| formula | case | theory | remark | mean static electronic polarizability ⟨α⟩ [Å3] |
|---|---|---|---|---|
| gaseous Pd(O2CH)2 | name: bis(formato)palladium | ωB97M-V without VV10//ωB97X-D3(BJ) | not checked against measurements | 9.82 |
| gaseous SnH2Ph | name: dihydrido(phenyl)tin | ωB97M-V without VV10//ωB97X-D3(BJ) | not checked against measurements | 17.5 |
| gaseous ReO2F2 | name: difluorodioxorhenium | ωB97M-V without VV10//ωB97X-D3(BJ) | not checked against measurements | 6.39 |
| gaseous FeI2(CO)2 | name: dicarbonyldiiodoiron | ωB97M-V without VV10//ωB97X-D3(BJ) | not checked against measurements; a ground state's spin is unsure | 19.9 |
| gaseous AlBr3(OMe2) | name: tribromo(dimethyl ether)aluminium | ωB97M-V without VV10//ωB97X-D3(BJ) | not checked against measurements | 17.4 |
| gaseous ZrS2 | name: zirconium disulfide | ωB97M-V without VV10//ωB97X-D3(BJ) | not checked against measurements | 13.4 |
| gaseous Rh(O)H | name: hydridooxorhodium | ωB97M-V without VV10//ωB97X-D3(BJ) | not checked against measurements | 6.14 |
| gaseous HfF2(OH) | name: difluoro(hydroxo)hafnium | ωB97M-V without VV10//ωB97X-D3(BJ) | not checked against measurements | 7.67 |
| gaseous SeF | name: selenium monofluoride | ωB97M-V without VV10//ωB97X-D3(BJ) | not checked against measurements | 4.12 |
| gaseous CoCl(CO) | name: carbonylchlorocobalt | ωB97M-V without VV10//ωB97X-D3(BJ) | not checked against measurements | 8.82 |
| gaseous Rh(MeCp)(CO) | name: carbonyl(methylcyclopentadienyl)rhodium | ωB97M-V without VV10//ωB97X-D3(BJ) | not checked against measurements; a ground state's spin is unsure | 17.2 |
| gaseous MoOBr4 | name: tetrabromooxomolybdenum | ωB97M-V without VV10//ωB97X-D3(BJ) | not checked against measurements | 21.5 |
| gaseous SiCl2(PMe3) | name: dichloro(trimethylphosphine)silicon | ωB97M-V without VV10//ωB97X-D3(BJ) | not checked against measurements | 18.7 |
| gaseous MoO2F2 | name: difluorodioxomolybdenum | ωB97M-V without VV10//ωB97X-D3(BJ) | not checked against measurements | 6.16 |
| gaseous Ru(dmpd) | name: (2,4-dimethylpentadienyl)ruthenium | ωB97M-V without VV10//ωB97X-D3(BJ) | not checked against measurements | 18.3 |
| gaseous RuF(NH2) | name: amidofluororuthenium | ωB97M-V without VV10//ωB97X-D3(BJ) | not checked against measurements | 7.04 |
| gaseous MoCp2(OH)2 | name: bis(cyclopentadienyl)dihydroxomolybdenum | ωB97M-V without VV10//ωB97X-D3(BJ) | not checked against measurements | 22.1 |
| gaseous MoO2Cl(NH2) | name: amidochlorodioxomolybdenum | ωB97M-V without VV10//ωB97X-D3(BJ) | not checked against measurements | 10.1 |
| gaseous GaMe2(iPr) | name: isopropyldimethylgallium | ωB97M-V without VV10//ωB97X-D3(BJ) | not checked against measurements | 13.9 |
| gaseous W(CO)5 | name: pentacarbonyltungsten | ωB97M-V without VV10//ωB97X-D3(BJ) | not checked against measurements | 19.6 |
| gaseous ZnBrI | name: bromoiodozinc | ωB97M-V without VV10//ωB97X-D3(BJ) | not checked against measurements | 12.2 |
| gaseous TeMe(CF3) | name: methyl(trifluoromethyl)tellurium | ωB97M-V without VV10//ωB97X-D3(BJ) | not checked against measurements | 10.3 |
| gaseous PdCp(NH2) | name: amido(cyclopentadienyl)palladium | ωB97M-V without VV10//ωB97X-D3(BJ) | not checked against measurements | 15.7 |
| gaseous CH2C≡CH | name: propargyl radical | ωB97M-V without VV10//ωB97X-D3(BJ) | not checked against measurements | 5.78 |
| gaseous CFClBr | name: bromochlorofluoromethyl radical | ωB97M-V without VV10//ωB97X-D3(BJ) | not checked against measurements | 7.58 |
| gaseous Hf(EtCp)(NMe2)2 | name: bis(dimethylamido)(ethylcyclopentadienyl)hafnium | ωB97M-V without VV10//ωB97X-D3(BJ) | not checked against measurements | 28.8 |
| gaseous GeH2(NH3) | name: amminedihydridogermanium | ωB97M-V without VV10//ωB97X-D3(BJ) | not checked against measurements | 8.21 |